Simulation summary

- Ca5RhPd4 in P4/mmm, tetragonal: r2SCAN meta-GGA average atomic basin volume of calcium from Bader analysis 13.3 Å³, average atomic basin volume of rhodium from Bader analysis 28.3 Å³, average atomic basin volume of palladium from Bader analysis 28.9 Å³
- SrAl2Ge2 in I4/mmm, tetragonal: r2SCAN meta-GGA average atomic basin volume of strontium from Bader analysis 20.6 Å³, average atomic basin volume of aluminum from Bader analysis 9.1 Å³, average atomic basin volume of germanium from Bader analysis 36.6 Å³
- Ta4VRu3 in Pmmm: r2SCAN meta-GGA average atomic basin volume of tantalum from Bader analysis 14.5 Å³, average atomic basin volume of vanadium from Bader analysis 11.4 Å³, average atomic basin volume of ruthenium from Bader analysis 18.4 Å³
- Ge13Si18P in Pm, monoclinic: r2SCAN meta-GGA average atomic basin volume of germanium from Bader analysis 22.7 Å³, average atomic basin volume of silicon from Bader analysis 19.5 Å³, average atomic basin volume of phosphorus from Bader analysis 25.7 Å³
- alpha-molybdenum disilicide in I4/mmm, tetragonal: r2SCAN meta-GGA average atomic basin volume of molybdenum from Bader analysis 14.3 Å³, average atomic basin volume of silicon from Bader analysis 12.9 Å³
- ZrPd6Sb in P4/mmm, tetragonal: r2SCAN meta-GGA average atomic basin volume of zirconium from Bader analysis 12.4 Å³, average atomic basin volume of palladium from Bader analysis 16.5 Å³, average atomic basin volume of antimony from Bader analysis 17.7 Å³
- Mg6Pd2Sn in Immm, orthorhombic: r2SCAN meta-GGA average atomic basin volume of magnesium from Bader analysis 8.5 Å³, average atomic basin volume of palladium from Bader analysis 41.1 Å³, average atomic basin volume of tin from Bader analysis 50.5 Å³
- YSc4Mg in P4/mmm, tetragonal: r2SCAN meta-GGA average atomic basin volume of yttrium from Bader analysis 26.4 Å³, average atomic basin volume of scandium from Bader analysis 23.7 Å³, average atomic basin volume of magnesium from Bader analysis 27.2 Å³
- Ti2V2W3 in R-3m, rhombohedral: r2SCAN meta-GGA average atomic basin volume of titanium from Bader analysis 10.3 Å³, average atomic basin volume of vanadium from Bader analysis 12.1 Å³, average atomic basin volume of tungsten from Bader analysis 21.0 Å³
- C13H8BrN3O in P-1: r²SCAN+rVV10 average atomic basin volume of carbon from Bader analysis 10.1 Å³, average atomic basin volume of hydrogen from Bader analysis 5.4 Å³, average atomic basin volume of oxygen from Bader analysis 17.5 Å³, average atomic basin volume of nitrogen from Bader analysis 15.3 Å³, average atomic basin volume of bromine from Bader analysis 33.2 Å³
- barium nickel fluoride in Cmc2_1, orthorhombic: r²SCAN+U average atomic basin volume of barium from Bader analysis 23.2 Å³, average atomic basin volume of nickel from Bader analysis 8.8 Å³, average atomic basin volume of fluorine from Bader analysis 13.9 Å³
- La2Pd5 in Cccm, orthorhombic: r2SCAN meta-GGA average atomic basin volume of lanthanum from Bader analysis 20.8 Å³, average atomic basin volume of palladium from Bader analysis 19.8 Å³